First-principles data

the gas-phase reaction SnMe3(iPr) → SnMe3 + iPr was studied in CCSD(T)//PBE0-D3(BJ), where its reaction enthalpy for bond cleavage at 298 K equals 267.4 kJ mol⁻¹. Within ωB97M-V//PBE0-D3(BJ), the gas-phase reaction YCp3 → YCp2 + Cp (remark: not checked against measurements) is found to have a reaction enthalpy for bond cleavage at 298 K of 410.6 kJ mol⁻¹, a Gibbs free energy of reaction at 298 K and 1 bar of 343 kJ mol⁻¹, a Gibbs free energy of reaction at 500 K and 1 bar of 297 kJ mol⁻¹ and a Gibbs free energy of reaction at 700 K and 1 bar of 253 kJ mol⁻¹. the gas-phase reaction ReO3I → ReO3 + I was studied in r²SCAN-D4//PBE0-D3(BJ), where its reaction enthalpy for bond cleavage at 298 K equals 292.7 kJ mol⁻¹. Within ωB97M(2)//PBE0-D3(BJ), the gas-phase reaction MoF4 → MoF3 + F is found to have a reaction enthalpy for bond cleavage at 298 K of 437.8 kJ mol⁻¹. the gas-phase reaction Ga(hfac) → Ga + hfac (hfac: hexafluoroacetylacetonato) was studied in CCSD(T)//PBE0-D3(BJ) (remark: not checked against measurements), where its reaction enthalpy for bond cleavage at 298 K equals 440.7 kJ mol⁻¹. Within r²SCAN-D4//PBE0-D3(BJ), the gas-phase reaction Si(NH2)(OMe)3 → Si(OMe)3 + NH2 (remark: not checked against measurements) is found to have a reaction enthalpy for bond cleavage at 298 K of 451.8 kJ mol⁻¹. the gas-phase reaction NbCl4(NHMe) → NbCl4 + NHMe was studied in r²SCAN-D4//PBE0-D3(BJ) (remark: not checked against measurements), where its reaction enthalpy for bond cleavage at 298 K equals 255.3 kJ mol⁻¹. the gas-phase reaction ScCp2(CF3) → ScCp2 + CF3 was studied in ωB97M-V//PBE0-D3(BJ) (remark: not checked against measurements), where its reaction enthalpy for bond cleavage at 298 K equals 330.0 kJ mol⁻¹, its Gibbs free energy of reaction at 298 K and 1 bar equals 274 kJ mol⁻¹, its Gibbs free energy of reaction at 500 K and 1 bar equals 237 kJ mol⁻¹ and its Gibbs free energy of reaction at 700 K and 1 bar equals 202 kJ mol⁻¹.